Formula & Symmetry & System & Method & Remark & Result \\
\hline
TiSi2 & No. 63 & vacancy-mediated migration of Nb, substituting for Ti, with an Ti vacancy partner, cell setting a < c < b, rich conditions bounded by the elemental phases or by spontaneous vacancy formation, other compounds neglected & r²SCAN & this method missed its lab check; an upper bound; diffusion in real samples may be far faster & activation energy for diffusion including vacancy formation in the titanium-rich limit 8.06 eV; activation energy for diffusion including vacancy formation in the silicon-rich limit 6.65 eV \\
hydroxyl-terminated wurtzite ZnO(0001) with bridging OH at a surface density of 5.6 nm⁻² & - & surface Zn atom (bonded to 3 O, and to O of the adsorbate; 1.5 Å below the adsorbate-free surface's top heavy atom) beside the adsorbed product of the step O-ZnMe* + H2O → O-Zn(OH)* + CH4 (earlier: ZnMe2 binds at O-H and loses Me as CH4), surface coverage 0.92 nm⁻² & r²SCAN+rVV10 & the slab has an unscreened polarization field; the product may have lower forms & shortest Zn-O bond distance 1.93 angstrom; longest Zn-O bond distance 1.96 angstrom; d(Zn–O_ads) 2.03 angstrom \\
cation-deficient rocksalt ZnO with 8.33% La and 4.17% compensating vacancies on the cation sublattice & - & fully relaxed Zn42La4O48 supercell, one special quasi-random structure & HSE06 on r²SCAN+rVV10 geometries & the same calculation in r2SCAN+rVV10 missed its lab check & relative energy with respect to the wurtzite phase 215.1 meV per formula unit \\
clean Si(001)-2x1 with its in-plane lattice constant changed by −3.0% & - & reaction S (adatom) + Si (top layer) → S (top layer) + Si (adatom) (incorporation of an adatom), cell cross-section 2.22 nm² parallel to the surface & RPBE//r²SCAN+rVV10 & not checked against measurements & energy change on incorporation (negative if favorable) 0.22 eV \\
gaseous CH2OH & - & name: hydroxymethyl radical & binary-encounter-Bethe (BEB) theory on G0W0 levels//ωB97X-D3(BJ) & not checked against measurements & total ionization cross section at an incident electron energy of 70 eV 4.84 Å²; total ionization cross section at an incident electron energy of 100 eV 4.83 Å²; total ionization cross section at an incident electron energy of 200 eV 3.98 Å²; total ionization cross section at an incident electron energy of 500 eV 2.41 Å²; total ionization cross section at an incident electron energy of 1000 eV 1.48 Å² \\
Co & P63/mmc & in shear on (11-22) along [11-2-3], other stresses relaxed & r²SCAN & the same calculation in PBEsol missed its lab check; the functionals may not fail in the same way; this functional wrongly puts hcp cobalt above fcc, which may make its peak early; the crystal gives way abruptly & theoretical strength in shear τth (first local maximum of the Cauchy stress) 3.46 GPa \\
ScAl & Pm-3m & Co migration by the vacancy mechanism, on Al's site, paired with a vacancy of Al, rich limits set by the pure elements or spontaneous vacancies, ignoring other compounds & RPBE on r²SCAN geometries & the same calculation in r2SCAN missed its lab check; the whole cell distorts, so it may depend on the cell's size; an upper bound; diffusion in real samples may be far faster & activation energy for diffusion including vacancy formation in the scandium-rich limit 2.65 eV; activation energy for diffusion including vacancy formation in the aluminum-rich limit 3.51 eV \\
4H-SiC & P63mc & O on C's site next to Ti on Si's site, 4H polytype, charge -1, spin 1/2, on the hexagonal site of C and the quasi-cubic site of Si, about Cs symmetry, nucleus: Si with 3 C at 1.88 to 1.93 Å and 1 Ti at 2.61 Å, 2.61 Å from the atom with the most spin & PBEsol on HSE06 geometries & the isotropic part lacks core polarization & ²⁹Si isotropic hyperfine coupling constant 46.5 MHz; anisotropic ²⁹Si hyperfine constant b (A∥ = a + 2b) 3.80 MHz \\
amorphous Ga2O3 & - & Ga atom (neighbours O at 1.86, 1.89 and 1.92 Å; nearest metal Ga at 2.82 Å; 3.09 Å from the defect) with the most spin in its sphere at an O vacancy holding one H (charge 0; as H on metal; the missing O was bonded to 3 Ga; nearest metals Ga at 1.8 Å, Ga at 2.3 Å, Ga at 2.8 Å, Ga at 3.1 Å and Ga at 3.6 Å) & LAK on r²SCAN geometries & not checked against measurements; a learned potential made the glass; the isotropic part lacks core polarization; this form is never the stable one in HSE06 & isotropic hyperfine coupling a_iso of gallium-69 3904 MHz; principal ⁶⁹Ga hyperfine coupling constant of smallest magnitude 3826 MHz; intermediate-magnitude ⁶⁹Ga A-tensor principal component 3828 MHz; largest-magnitude principal value of the ⁶⁹Ga hyperfine tensor 4058 MHz \\
a 4-atom Re cluster on θ-TaN(0001), with a full layer of NH in the places of the next N & - & lowest heaped or upright form & GGA-PBEsol & an idealized termination & r_min(Re-Re) within the cluster 2.19 angstrom; closest contact with a surface N atom 1.98 angstrom; cluster net charge from Bader analysis 1.24 e; cluster-projected net spin moment, Hirshfeld scheme 0.3 μ_B; binding energy of the cluster to the surface, relative to the free cluster in the same frozen geometry (positive if bound) 6.86 eV \\
Si-Ge bond breaking by F⁻(aq) in SiGe modeled as a Si(SiH3)2(OH)-GeH3 cluster & - & 3 extra explicit H2O, [etchant] = 1 M, associative pathway & ωB97M-V/C-PCM//B3LYP-D4 & this method missed its lab check; no saddle was found, so a constrained structure stands in for it & ΔG‡(TS2) with respect to the separated reactants for Si–Ge bond scission at 25 °C 17.7 kJ/mol \\
Al(CH3)3 on the Al/Ir-terminated (110) surface of IrAl at an initial CH3 coverage of 7.8 nm⁻² & - & 1.02 nm² of surface per periodic cell & rev-vdW-DF2 & a rough estimate, and no saddle; the path's top lies elsewhere & energy barrier for the molecule to penetrate the adlayer, relative to the gas phase 1.74 eV \\
Lu-substituted β-Ga2O3 (C2/m, Lu on Ga sites, Lu/(Lu+Ga) = 4.17 at.%, 1.6×10²¹ cm⁻³) & - & periodic supercell, dopant charge state q = 0, site next to 6 O, undoped r2SCAN cell parameters, site point group m, SOC not included & HSE06 on r²SCAN geometries & this method missed its lab check & calculated shift in bandgap energy from the undoped to the doped crystal (host-like band edges) 0.150 eV \\
bare NiSi(010), in the setting Pnma, whose b is the shortest axis & - & C atom (bonded to N and 3 C; one of 2 alike) of intact adsorbed W(NtBu)2(NMe2)2, coverage 0.44 per nm² & r²SCAN ΔSCF on r²SCAN+rVV10 geometries & its lab check passed, but had no case like this; the thin slab distorts; the surface is metastable, as it has a lower form; partly dissociated, with a bond stretched by over 18% & C 1s BE (vs. EF, one-point calibration to experiment) 286.15 eV \\
LaF3(0001) slab & - & ligand transfer F* + Al(CH3)3 → CH3* + AlF(CH3)2, which hands CH3 to a top La atom (originally bonded to 9 F; already with 2 CH3 in place of as many F), simulation cell with a 1.33 nm² cross-section parallel to the surface & r²SCAN+rVV10 & this method missed its lab check on barriers; a higher saddle may lie on the way; the barrier may be largely the molecule's release from another site; the ligand ends on another atom & Ea,overall (largest rise from any state to a later one, incl. desorption) 2.45 eV \\
the aqueous conversion of [Zn(C6H12NO4)(H2O)2]⁺ (distorted octahedral, singlet, ligand bound by 2 alcohol OH, 1 amine N and 1 carboxyl O, protonated at coordinated alcohol O ×2) to [Zn(C6H12NO4)(H2O)]⁺ (trigonal bipyramidal, singlet, ligand bound by 2 alcohol OH, 1 amine N and 1 carboxyl O, protonated at coordinated alcohol O ×2) & - & balanced by liquid water; ligand, in any protonation state: bicinate & LC-ωPBE-D3(BJ)/SMD//B3LYP-D4 with no outer waters & not checked against measurements & change in standard Gibbs free energy at 25 °C 8.1 kJ/mol \\
substrate-free HfO2 film 8 cation layers thick, cut parallel to the (101) plane of the monoclinic P21/c crystal & - & with 3 adsorbed H2O per face in a 41 Å² surface unit cell & r²SCAN+rVV10 & not checked against measurements & avg. M–H2O bond length (surface H2O, bound to 1 cation) 2.33 angstrom; mean Bader charge of surface μ_1-H2O 0.03 e \\
the aqueous oxidation of the Si-Ge bond of SiH(GeH3)2-GeH3 (a cluster model of SiGe) by H2O2 with HCl & - & 3 further explicit waters, etchant at 1 mol/L, its parts already together, one-step oxidation & PBE0-D3(BJ)/SMD//B3LYP-D4 & this method missed its lab check; another saddle is lower in this method; ωB97M-V's barriers for Ge and SiGe are far above those from measured etch rates & Δ‡G at 25 °C (greatest increase from the reactants or any preceding local minimum) 133.4 kJ/mol; decadic logarithm of the Eyring–Polanyi rate per bond in s⁻¹ at 25 °C with the pre-formed etchant complex at 1 mol dm⁻³ -10.6 \\
wurtzite AlN & P63mc & Li on Al's site next to Ti on Al's site, charge -2, spin 1/2, about Cs symmetry, nucleus: N with 3 Al at 1.86 to 1.87 Å and 1 Ti at 2.16 Å, 2.16 Å from the atom with the most spin & PBEsol on HSE06 geometries & - & isotropic ¹⁴N hfcc -3.36 MHz; nitrogen-14 anisotropic hyperfine parameter (A∥ − a)/2 1.04 MHz; ¹⁴N nuclear quadrupole coupling constant 0.15 MHz; Voronoi atomic spin population ρ 0.033 electrons \\
amorphous phase of In-Ga-Zn-O with 5:1:6 cation stoichiometry & - & Ga atom (bonded to 4 O; 2.67 Å from the defect) at interstitial H (charge +1; as a hydroxyl; nearest metals Zn at 2.4 Å, Zn at 2.4 Å, In at 2.6 Å, Ga at 2.7 Å and In at 2.9 Å) & r²SCAN & such values missed their lab check; a learned potential made the glass & ⁷¹Ga quadrupole coupling constant (C_Q) 7.7 MHz; quadrupole asymmetry parameter η 0.76 \\
bare Ta(110) & - & C atom (bonded to 3 H and Si; one of 3 alike) of intact adsorbed SiMe3Cl, coverage 0.81 per nm² & PBEsol ΔSCF on r²SCAN+rVV10 geometries & not checked against measurements; at best metastable, as a reacted form is lower; the hole is probably overscreened in this small cell; a charge-transfer final state, so the main line may lie higher & C 1s CLS (reference: C bonded to 3 H and Si in gaseous SiMe3Cl, adsorbate-free surface WF added) -0.26 eV \\
a single Ru adatom on Cu(111) with Pb in a quarter of its top layer & - & - & transition-state theory on PBEsol with r²SCAN+rVV10's prefactor & not checked against measurements; the adatom is metastable, as it's lower once it enters or rearranges the surface; functionals disagree on its spin; the added element's arrangement is assumed; the prefactor is assumed, and may be tenfold off & adatom-surface atom exchange rate per path at 25 °C 1.6e-08 s⁻¹; adatom-surface atom exchange rate per path at 100 °C 0.00019 s⁻¹; adatom-surface atom exchange rate per path at 250 °C 8.0 s⁻¹; adatom-surface atom exchange rate per path at 400 °C 3000 s⁻¹ \\
Mo3Si & No. 223 & He bound to the Mo vacancy & r²SCAN & not checked against measurements & log₁₀ cv for 50% He trapping at 100 °C (cv in vacancies per host atom) -56.7; log₁₀ cv for 50% He trapping at 400 °C (cv in vacancies per host atom) -31.4; log₁₀ cv for 50% He trapping at 800 °C (cv in vacancies per host atom) -19.7 \\
gaseous SiBr(NMe2)3 & - & name: bromotris(dimethylamino)silane & G0W0@ωB97X-D3(BJ)//ωB97X-D3(BJ) & not checked against measurements & vertical ionization energy from occupied level 13 (counted from the HOMO, degenerate levels as one) 20.4 eV; vertical ionization energy from occupied level 14 (counted from the HOMO, degenerate levels as one) 21.2 eV; vertical ionization energy from occupied level 15 (counted from the HOMO, degenerate levels as one) 23.0 eV; vertical ionization energy from occupied level 16 (counted from the HOMO, degenerate levels as one) 23.2 eV; vertical ionization energy from occupied level 17 (counted from the HOMO, degenerate levels as one) 27.6 eV; vertical ionization energy from occupied level 18 (counted from the HOMO, degenerate levels as one) 28.2 eV \\